We ran r2SCAN on lithium scandium oxide (LiSc$_{3}$O) in Pm$\bar{3}$m, cubic and found that its atomic volume is 17.6 Å^3/atom. We ran r2SCAN0 on Sr3SiO5 in P4/ncc and found that its E$_{f}$ is -3.24 eV per atom. We ran HSE06 on TlSn2Br5 in Pna21 and found that its calculated lowest direct bandgap is 3.12 eV. When aluminum titanium nitride (Al$_{8}$Ti$_{3}$N$_{12}$) in P31m, trigonal is calculated with PBEsol, the atomic volume is 10.7 Å^3/atom.